Calculated properties

Crystal & Space group & Case & Theory & Result \\
\hline
W$_8$Ta$_2$Hf & #12 & +1.5% uniaxial strain parallel to [001] & HSE06 hybrid DFT & density of states within about 0.4 eV of the Fermi level 0.418 states/eV per atom; energy relative to the unstrained cell 3.344 meV/atom; uniaxial stress, positive in tension 4.353 GPa \\
Fe$_6$BGe$_2$ & #189 & - & DFT (PBEsol) & density of states within about 0.2 eV of the Fermi level 0.550 states/eV per atom; spin polarisation near the Fermi level -36.23 %; shear modulus (Hill average) 88.83 GPa; Young's modulus (Hill average) 232.0 GPa; elastic constant C11 318.1 GPa; elastic constant C12 169.2 GPa \\